Simulation summary

Crystal; Space group; Theory; E_f [eV per atom]
gallium iodate; No. 173; r2SCAN+rVV10; -0.7
Be35PdO36 (beryllium palladium oxide); No. 8; DFT (r2SCAN); -2.8
Fe2Si3; P-3m1; DFT (PBEsol); -0.5
Mn3Sn2Ge (manganese tin germanide); No. 191; DFT (r2SCAN); 0.0